Task: estimate the DFT-PBEsol result for the band of the symmetric Si-O stretch of O bonded to Ga and Si (mixed with the bend of OH bonded to Ga and In; Ga-O stretch of O bonded to Ga and Si; one mode per cell) at the reacting site after the step O-H* + O-SiH3* → (O)2SiH2* + H2 (earlier: SiH3(NiPr2) binds at O-H and loses NiPr2 as HNiPr2) on amorphous InGaZnO4 with 6.9 OH per nm² (1.2 nm² cell) (remark: such values missed their lab check in r2SCAN+rVV10; one small patch, and a learned potential made the glass; the product may have lower forms).
Answer: harmonic vibrational wavenumber ν̃ 923 cm⁻¹

Task: estimate the DFT-HSE06 result for Mn substituting for Ga in zinc blende GaAs (#216) (charge -1, spin 5/2, about Td symmetry, nucleus: As with 3 Ga at 2.42 Å and 1 Mn at 2.51 Å, 2.51 Å from the atom with the most spin, mean of 4 alike) (remark: the isotropic part lacks core polarization; in a test radical the isotropic part was over 25% off the all-electron value).
Answer: ⁷⁵As isotropic hfcc 2.75 MHz and ⁷⁵As dipolar hyperfine coupling A_dip (A∥ = A_iso + 2A_dip) -1.10 MHz